Computed values

cuprostibite (Cu₂Sb), point defect V_Sb⁰, 24-atom host supercell, Sb-rich regime / WC (remark: doubtful: it includes the strain energy of another functional's geometry) / E_f 2.23 eV
GeSi₃C₃Sn in P3m1, point defect V_Ge⁰, -1.5% biaxial strain in the (0001) plane of the ordered structure, 32-atom supercell, referenced to the pure elements / PET-MAD-S 1.6 (machine-learned potential) / E_f -1.25 eV
TiRh3 in Pm-3m, neutral Rh-on-Ti antisite, 32-atom cell, Ti-rich / PBEsol / E_f 3.53 eV
2H-SnS2 in P-3m1, neutral S interstitial, under +1% of biaxial strain in the (0001) plane, 27-atom cell, Sn-rich / r²SCAN+D3(BJ) (remark: doubtful: it includes the strain energy of another functional's geometry) / E_f 2.54 eV
Mo₂SSe₂Te in P3m1, point defect Te_S⁰, (0001) biaxial strain ε = +1.6%, 24-atom cell, relative to the pure elements / MACE-MPA-0+D3(BJ) (machine-learned potential) / E_f 0.88 eV
TaMoS₃Se in P3m1, point defect V_S⁰ (site 2 of 3), 24-atom supercell, referenced to the pure elements / PET-MAD-S 1.6 (machine-learned potential) (remark: doubtful: it includes the strain energy of another functional's geometry) / E_f 3.29 eV
AlIr in R3̄m, point defect Hᵢ⁰, 32-atom host supercell, Al-rich regime / BLYP (remark: doubtful: it includes the strain energy of another functional's geometry) / E_f 1.14 eV
GaAl₃N₄ in Cm, point defect V_N⁰ (site 6 of 8), 32-atom supercell, referenced to the pure elements / r²SCAN (remark: doubtful: it includes the strain energy of another functional's geometry) / E_f 5.96 eV
MoRu in P6̄m2, point defect V_Ru⁰, 36-atom supercell at +1.2% equibiaxial strain parallel to (0001), Mo-rich growth conditions / r²SCAN / E_f 3.00 eV
Ga₃BP₃Sb in P3m1, point defect V_B⁰, 32-atom supercell, referenced to the pure elements / PET-MAD-S 1.6 (machine-learned potential) / E_f -1.48 eV
HfZrTiN₃ in P3m1, point defect V_N⁰ (next to 3 Hf and 3 Ti), 24-atom supercell, referenced to the pure elements / PBEsol / E_f 3.33 eV
PbVO3 in P4mm, neutral O vacancy (2-fold site), 30-atom cell, from the pure elements / r²SCAN (remark: doubtful: it includes the strain energy of another functional's geometry) / E_f 5.02 eV